crystal	space group	system	method	remark	defect formation enthalpy ΔH$_f$ [eV]
orthorhombic UPd5Al2	#69	neutral nitrogen in an interstitial position, 32 atoms per supercell, pure elements as reference	r²SCAN	doubtful	0.26
CdHgZnS$_3$	P1	neutral mercury antisite on the sulfur site (Hg$_{\mathrm{S}}$) (site 1 of 4), 24-atom cell, from the pure elements	PET-OMAD-S+D3(BJ) (machine-learned potential)	-	2.16